First-principles data

Q: What does optB86b-vdW on r²SCAN geometries give for Nb migration by the interstitial mechanism in Ti2N (space group P42/mnm) (remark: not checked against measurements)?
A: The activation energy for migration in the [1-10] direction is 1.05 eV, the 3D migration barrier is 1.21 eV, the solution energy at the highest saddle point, relative to bulk Nb is 6.27 eV, the energy of the true interstitial relative to the lowest-energy configuration, in which it occupies a host site is 0.55 eV and the migration barrier for purely interstitial diffusion, without occupying a host lattice site is 0.67 eV.

Q: What does r2SCAN give for vacancy-assisted Re migration in Mo3Al (space group Pm-3n) (substituting for Mo, as a complex with a vacant Mo site) (remark: not checked against measurements; an upper bound; activation energies built on it missed their lab check)?
A: The activation energy for migration in the [100] direction is 3.56 eV, the upper-bound activation energy for migration in three dimensions is 3.90 eV and the energy of the highest solute–vacancy exchange transition state above the lowest-energy solute–vacancy pair is 2.30 eV.

Q: What does RPBE give for diffusion of the pair of substitutional Cu and a vacancy on Ta sites in bulk WC-type TaN (remark: not checked against measurements; not relaxed in its magnetic state)?
A: The barrier to migration is 2.89 eV.

Task: estimate the r2SCAN result for diffusion of the interstitial N in bulk C54 TiSi2 (remark: this method missed its lab check).
Answer: barrier to migration 0.93 eV

Task: estimate the PBEsol on r²SCAN geometries result for vacancy-assisted In migration in ZrB2 (zirconium diboride) (space group P6/mmm) (substituting for Zr, as a complex with a vacant Zr site) (remark: not checked against measurements; activation energies built on it missed their lab check).
Answer: barrier to migration parallel to the (001) plane 5.36 eV, upper-bound activation energy for migration in three dimensions 8.71 eV and energy of the highest solute–vacancy exchange transition state above the lowest-energy solute–vacancy pair 0.92 eV

Task: estimate the optB86b-vdW on r²SCAN geometries result for vacancy-assisted Pd migration in NbSi2 (niobium disilicide) (space group P6222) (substituting for Nb, as a complex with a vacant Nb site) (remark: not checked against measurements; an upper bound; activation energies built on it missed their lab check).
Answer: activation energy for migration in the [001] direction 4.62 eV, upper-bound activation energy for migration in three dimensions 4.82 eV and energy of the highest solute–vacancy exchange transition state above the lowest-energy solute–vacancy pair 3.63 eV

Task: estimate the HSE06 result for Hf migration by the interstitial mechanism in BN (space group F-43m) (path: the lowest for long-range travel, charge +2) (remark: not checked against measurements).
Answer: activation barrier for hopping 3.99 eV, pressure derivative of the migration barrier, dE_m/dP -1.2 Å³, strain derivative of the migration barrier for biaxial strain in the (001) plane (tensile positive), minimum over orientations -66 meV/%, dE_m/dε for in-plane biaxial strain, (001) plane (ε > 0 in tension, max. over orientations) 112 meV/%, minimum strain derivative of the migration barrier over orientations, uniaxial stress along [110] (tensile strain positive) -149 meV/% and max. dE_m/dε over orientations (uniaxial stress ∥ [110], tensile ε > 0) 90 meV/%

Q: What does r2SCAN give for vacancy-assisted K migration in IrAl (space group Pm-3m) (substituting for Al, as a complex with a vacant Al site) (remark: not checked against measurements; the ideal crystal is unstable in this method; an upper bound; activation energies built on it missed their lab check)?
A: The 3D migration barrier is 2.23 eV and the energy of the highest solute–vacancy exchange transition state above the lowest-energy solute–vacancy pair is 1.22 eV.

Task: estimate the HSE06 result for Sn interstitial migration in AlAs (aluminum arsenide) (path: the lowest for long-range travel, charge +2) (remark: not checked against measurements).
Answer: activation barrier for hopping 0.97 eV

Q: What does RPBE on r²SCAN geometries give for vacancy-assisted Ir migration in MoP (molybdenum phosphide) (space group P-6m2) (substituting for Mo, as a complex with a vacant Mo site) (remark: not checked against measurements; a structure wasn't relaxed in its final electronic state; a saddle isn't fully relaxed; an upper bound; activation energies built on it missed their lab check)?
A: The barrier to migration parallel to the (001) plane is 3.74 eV, the upper-bound activation energy for migration in three dimensions is 5.18 eV and the energy of the highest solute–vacancy exchange transition state above the lowest-energy solute–vacancy pair is 1.56 eV.

Q: What does PBEsol on r²SCAN geometries give for In interstitial migration in V2N (divanadium nitride) (space group P-31m) (remark: not checked against measurements)?
A: The barrier to migration parallel to the (001) plane is 2.08 eV, the upper-bound activation energy for migration in three dimensions is 3.20 eV and the solution energy at the highest saddle point, relative to bulk In is 9.71 eV.

Task: estimate the r2SCAN result for Al interstitial migration in RhSi (rhodium silicide) (space group Pnma) (c > a > b) (remark: not checked against measurements).
Answer: activation energy for migration in the [010] direction 0.32 eV, barrier to migration parallel to the (100) plane 0.61 eV, 3D migration barrier 1.51 eV, solution energy at the highest saddle point, relative to bulk Al 2.19 eV, energy of the true interstitial relative to the lowest-energy configuration, in which it occupies a host site 0.05 eV and migration barrier for purely interstitial diffusion, without occupying a host lattice site 2.13 eV